DFT results

Calculations on Mg4Te3SO16 [P-43m] with r²SCAN yield a ΔE_f of -1.68 eV per atom.

Calculations on Zr2SnPt3Se6Te6 [Cm] with PET-OMAD-S (machine-learned potential) (remark: doubtful: it includes the strain energy of another functional's geometry) yield a ΔE_f of -0.52 eV per atom.

With PET-MAD-S 1.6 (machine-learned potential), we obtain for La2Pd6SnGe [C2/m] a ΔE_f of -0.74 eV per atom.

With GGA-PBEsol, we obtain for Fe4Co [Fmmm] a ΔE_f of 0.01 eV per atom.

Calculations on Zr6InC [R-3] with r²SCAN+SOC (remark: doubtful: it includes the strain energy of another functional's geometry) yield a ΔE_f of -0.37 eV per atom.

With GGA-PBEsol, we obtain for ScMn4P2 [P42/mnm] a ΔE_f of -0.83 eV per atom.

Calculations on K2SBr6 [Fm-3m] with GGA-PBEsol yield a ΔE_f of -0.96 eV per atom.

With BEEF-vdW, we obtain for IrNiCu4 [P4/mmm] (remark: doubtful: it includes the strain energy of another functional's geometry) a ΔE_f of 0.11 eV per atom.

Calculations on Nb2O2F3 [C2/c] with SevenNet-0 (machine-learned potential) yield a ΔE_f of -2.68 eV per atom.

Calculations on Y2Ga2Se [R-3m] with GGA-PBEsol yield a ΔE_f of -1.23 eV per atom.

With HSE, we obtain for HfCo4Ge6 [I-42m] (remark: doubtful: it includes the strain energy of another functional's geometry) a ΔE_f of -0.09 eV per atom.

With vdW-DF-cx, we obtain for YSeO3F [P21/c] (remark: doubtful: it includes the strain energy of another functional's geometry) a ΔE_f of -2.51 eV per atom.

With OFR2, we obtain for BaIn2Te4 [P4/nbm] (remark: doubtful: it includes the strain energy of another functional's geometry) a ΔE_f of -0.87 eV per atom.

Calculations on Ca2VIr3 [P63/mmc] with vdW-DF-cx (remark: doubtful: it includes the strain energy of another functional's geometry) yield a ΔE_f of -0.49 eV per atom.

With r²SCAN, we obtain for BaScAuS3 [P21/m] a ΔE_f of -1.73 eV per atom.

With SevenNet-l3i5 (machine-learned potential), we obtain for CaZrO3 [Cmcm] a ΔE_f of -3.20 eV per atom. Experimentally, CaZrO3 (Pnma) has a formation enthalpy of -1766.9 kJ/mol (298 K).

Calculations on SnAs [I4mm] with PET-OMat-S (machine-learned potential) yield a ΔE_f of -0.05 eV per atom.

With GGA-PBEsol, we obtain for Zr4NbZn5 [P4/mmm] a ΔE_f of -0.22 eV per atom.

With GGA-PBEsol, we obtain for BaGe7As6P6 [P-1] a ΔE_f of -0.15 eV per atom.

With HSE, we obtain for Hf2AsP [P63/mmc] (remark: doubtful: it includes the strain energy of another functional's geometry) a ΔE_f of -1.36 eV per atom.

With MS0, we obtain for HfAs [Cmcm] (remark: doubtful: it includes the strain energy of another functional's geometry) a ΔE_f of -0.99 eV per atom.

Calculations on Ru2Co3Ni5 [P3m1] with PET-OMat-S (machine-learned potential) yield a ΔE_f of 0.10 eV per atom.

Calculations on AlGa3P2As2 [P-1] with DFT-LDA (remark: doubtful: it includes the strain energy of another functional's geometry) yield a ΔE_f of -0.22 eV per atom.

With HSE, we obtain for Rh2In2Sn [P-3m1] (remark: doubtful: it includes the strain energy of another functional's geometry) a ΔE_f of -0.60 eV per atom.